Simulation summary

Formula & Space group & System & Method & Remark & Result \\
\hline
SiO$_{2}$ on Si(001) with 1.5% biaxial tension & - & Si atom (bonded to 2 O at 1.68 to 1.86 Å and 2 Si at 2.38 Å; 4.7 Å from the defect's centre; 2.2 Å into the Si from the interface) at a Si vacancy (charge +2; 2.1 Å into the Si from the interface) in a stack & HSE06 hybrid DFT & one small model of the interface; atoms move off their sites & intrinsic-atomic-orbital (IAO) charge of Si (ground state) 0.92 e \\
the reaction Ru(cymene)(chd)* → Ru(cyclo[CH2CHCHCHCHCH])(cymene)* + H* on Ru(0001) precovered with 5.0 O per nm² & - & 1.59 nm² cell, chd: 1,3-cyclohexadiene, cymene: p-cymene & harmonic transition-state theory on rev-vdW-DF2 & this method missed its lab check on clean surfaces' barriers; may be too fast, as any rise to the separated fragments isn't counted & log10 of the forward rate constant in s⁻¹ (200 °C) 5.5; log10 of the forward rate constant in s⁻¹ (300 °C) 6.8; log10 of the forward rate constant in s⁻¹ (400 °C) 7.8 \\
A-type La$_{2}$O$_{3}$ & - & Co$_\text{La}$ defect, charge 0, spin 2, about Cs symmetry, nucleus: La with 7 O at 2.37 to 2.83 Å, 3.95 Å from the atom with the most spin, mean of 2 alike & r2SCAN on HSE06 geometries & - & net spin on the atom (in its Voronoi cell) 0.005 electrons \\
N diffusion along the Σ11 (332)[1-10] symmetric tilt grain boundary in bcc Ta & - & - & r2SCAN meta-GGA & this method missed its lab check & segregation energy from its most stable site in bulk Ta (negative if bound) -0.49 eV \\
amorphous mixed oxide of indium, gallium and zinc in the atomic proportions 1:3:6 & - & Zn atom (bonded to 5 O; 3.73 Å from the defect) at an O vacancy holding one H (charge -1; as H on metal; the missing O was bonded to 1 In, 1 Ga and 2 Zn; nearest metals Zn at 1.5 Å, Ga at 1.7 Å, Zn at 2.0 Å, In at 2.6 Å and Ga at 3.5 Å) & r2SCAN meta-GGA & such values missed their lab check; a learned potential made the glass; metals trap two of the electrons, and in HSE06 such forms are almost never as stable as charge +1; the sign means little, as η is near 1 & quadrupole coupling C_Q of ⁶⁷Zn -5.2 MHz; field-gradient asymmetry η 0.96 \\
TiSi & Pnma & Sn$_\text{Si}$ defect & RPBE on r2SCAN geometries & not checked against measurements & solution energy (against bulk Sn and bulk Si) 1.95 eV \\
outward diffusion of O at the Si/Ti-terminated C54-TiSi2(131) surface & - & axes a < b < c, the most weakly bound atom of an adsorbed layer of 5.4 O atoms/nm² (4 per cell), with the others left on the surface, from its most stable site 2.15 to 4.3 Å deep to that up to 2.15 Å deep & RPBE + harmonic transition-state theory on rescaled rev-vdW-DF2 geometries and vibrations & not checked against measurements & log10 of the rate constant in s⁻¹ (200 °C) 12.3; log10 of the rate constant in s⁻¹ (300 °C) 12.4; log10 of the rate constant in s⁻¹ (400 °C) 12.5 \\
Os2Al3 & I4/mmm & free-standing 0.44 nm thick (110) film, 2 atomic layers, 300 K, current along [1-10] & PBEsol on rescaled r2SCAN geometries & not checked against measurements & ballistic conductance per width (Fermi level shifted by -0.2 eV) 3.30 G₀/nm; ballistic conductance per width (Fermi level shifted by -0.1 eV) 3.12 G₀/nm; ballistic conductance per width (Fermi level shifted by +0.1 eV) 1.69 G₀/nm; ballistic conductance per width (Fermi level shifted by +0.2 eV) 1.99 G₀/nm \\
B transport along the coincidence interface of Cu(111) with Ru(0001) & - & 13:12 lattice match, 16.1° rotation, strains of -2.7% and -2.7% in Ru & r2SCAN meta-GGA & this method missed its lab check; an idealized interface & activation energy including any defect formation (along [-101]) 0.81 eV; activation energy including any defect formation (along [1-21]) 0.81 eV; activation energy in the easiest direction minus the bulk's -0.14 eV; activation energy in the easiest direction minus the bulk's, plus the segregation energy -1.83 eV \\
the reaction AlH2(N(CH3)2)* → AlH2* + N(CH3)2* on Al-terminated Ni2Al3(10-11) & - & - & r2SCAN+rVV10//rev-vdW-DF2 & the same calculation in rev-vdW-DF2 missed its lab check; only an estimate, as no saddle converged & activation barrier from the adsorbed reactant 0.67 eV; energy of the transition state relative to the gas-phase reactant -2.19 eV \\
reconstructed bare β-Si$_{3}$N$_{4}$(0001) & - & one impact of a neutral 50 eV Ar atom, incident at 75° from the normal, on a line that passes 0.98 Å from N at the top and 1.38 Å from Si 0.6 Å below the top, slab at 0 K, at the moment of the greatest force on the projectile & r2SCAN molecular dynamics & one trajectory, not a mean & force on the projectile 19.2 eV/Å; distance from the projectile to the nearest N atom 1.63 Å; depth of the projectile (below the host's highest atom, negative above it) -1.32 Å; kinetic energy of the projectile 38.24 eV \\
amorphous HfSiO4 & - & reaction Hf-O + HBr → Hf-Br + H-O of one molecule with one Hf-O bond, at one 1.99 Å bond picked for a low transition state, with the attacked Hf bonded to 5 O, and the leaving O to 1 Si and 1 Hf at an angle of 109° to the bond, in the product & r2SCAN+rVV10 & a learned potential made the glass; other bonds change too; the attacked bond doesn't fully break & Bader charge of the attacked Hf 2.57 e; Bader charge of the leaving O -1.48 e; Bader charge of the molecule's Br -0.66 e; Bader charge of the transferred H 0.69 e \\
wurtzite GaN with 25% Zn and 25% Sn on the cation sublattice & - & zero stress, one Ga$_{24}$Zn$_{12}$Sn$_{12}$N$_{48}$ special quasirandom structure (SQS) & r2SCAN+rVV10 & this method missed its lab check; the gap is narrow, which makes responses unsure & optical permittivity perpendicular to c 7.01; optical permittivity along c 7.36 \\
baddeleyite-type HfO$_{2}$ & - & Sc$_\text{Hf}$–W$_\text{Hf}$ pair, charge +2, spin 1/2, about C1 symmetry, nucleus: Hf with 7 O at 2.04 to 2.25 Å, 2.25 Å from the atom with the most spin & PBEsol on HSE06 geometries & - & net spin on the atom (in its Voronoi cell) -0.009 electrons \\
zincblende BP & F$\bar{4}$3m & Co$_\text{i}$ defect, q = +1, S = 2/2, without phonon–carrier scattering, n$_{def}$ = 1×10²⁰ cm⁻³ & PBEsol (partly with r2SCAN force constants) + T-matrix and Boltzmann transport & the same calculation in r2SCAN missed its lab check on dopants that give free carriers; leaves out scattering by the defect's spin or reorientation; from a small supercell, whose images affect the defect strongly & lattice thermal conductivity at 200 K 287 W/(m K); lattice thermal conductivity at 400 K 135 W/(m K); lattice thermal conductivity at 600 K 95.0 W/(m K) \\
amorphous SiO$_{2}$ with a free OH density of 1.4 nm⁻² & - & etch step (*O)3Si(OH) + HCl(g) → (*O)2SiCl(OH) + *OH (HCl breaking the Si-O back bond), at the silicon atom originally bound to oxygen at 1.62, 1.63, 1.65 and 1.66 Å, with the 1.66 Å bond being cleaved, 1.45 nm² slab model & r2SCAN+rVV10 & one patch of a glass that a learned potential made; one site of one small amorphous model; the surface is metastable, as it has a lower form & length of the new Si-Cl bond in the product 2.08 Å; length of the new O-H bond in the product 0.96 Å \\
gas-phase silylation Ir(acac)(CO)2 + Si2Cl6 → Ir(SiCl3)(CO)2 + SiCl3OC(CH3)(CHC(CH3)(O)) & - & acac: acetylacetonate & transition-state theory with Eckart tunneling on PW6B95-D3(BJ)//ωB97X-D3(BJ) & not checked against measurements; part of the path wasn't followed, so the barrier may be higher; the pair may be trapped as a complex & log10 of the rate constant in cm³ molecule⁻¹ s⁻¹ (100 °C, high-pressure limit) -32.4; log10 of the rate constant in cm³ molecule⁻¹ s⁻¹ (200 °C, high-pressure limit) -28.9; log10 of the rate constant in cm³ molecule⁻¹ s⁻¹ (300 °C, high-pressure limit) -26.6; log10 of the rate constant in cm³ molecule⁻¹ s⁻¹ (400 °C, high-pressure limit) -24.9 \\
MFM capacitor at 0 V (ferroelectric: tetragonal P4mm PbTiO$_{3}$ (001), both electrodes: Fe (001)) & - & 17-cation-layer film, PbO termination, bcc-Fe strained to the film lattice, abrupt monodomain model & r2SCAN+rVV10 & not checked against measurements; carriers spilled into the film in r2SCAN+rVV10, so barriers and fields reflect a pinned band edge, not the interface & out-of-plane polarization in the film's middle as a share of the bulk's 90 % \\
C & Fd$\bar{3}$m & Ag$_\text{C}$ defect, N↑ − N↓ equivalent to 2 μB at q = +1 and 3 μB at q = 0 & HISS & the spin is unsure; such values missed their lab check & vertical emission energy if radiative (electron capture at charge +1) 4.20 eV; vertical photoionization energy (electron release from charge 0) 4.54 eV; vertical emission energy if radiative (hole capture at charge 0) 1.48 eV; vertical photoionization energy (hole release from charge +1) 1.82 eV \\
Bi-doped Σ13 (431)[$\bar{1}$11] symmetric tilt grain boundary in bcc Mo & - & 1 solute atom per 1.01 nm² & r2SCAN meta-GGA & only its sign was checked against measurements & Rice-Wang change in the work of separation per solute atom (negative if embrittling) (solute left where the cleavage finds it) -2.56 eV; change in the work of separation per area (solute left where the cleavage finds it) -0.41 J/m² \\
alpha-Al2O3 & R-3c & Tc on Al's site, net spin 1 μB at charge -1 and 0 μB at charge -2 & HSE06 hybrid DFT & - & mass-weighted displacement ΔQ between the charge states (-1/-2) 1.52 amu^½ Å; largest displacement of an atom between the charge states (-1/-2) 0.10 Å \\
bare Re(0001) & - & ordered monolayer of the amine C12H27N (R-NH2 → RNH2*, R = dodecyl), 4.36 molecules per nm², 2 per cell & rev-vdW-DF2 & this kind of calculation missed its lab check & monolayer thickness (from the uncoated surface's top atom to the molecules', not counting H) 14.0 Å \\
scission of surface-bound CH$_{2}$CH into surface-bound CH$_{2}$ and CH on Ir(100) & - & - & rev-vdW-DF2 & this method missed its lab check & activation barrier from the adsorbed reactant 0.84 eV \\
gas-phase dissociative electron attachment e⁻ + MnCp(CO)(NCMe) → MnCp(CO)⁻ + MeCN & - & NCMe: acetonitrile & ωB97M-V//ωB97X-D3(BJ) & not checked against measurements; a ground state's spin is unsure; spin-contaminated & thermochemical threshold energy at 0 K 0.04 eV \\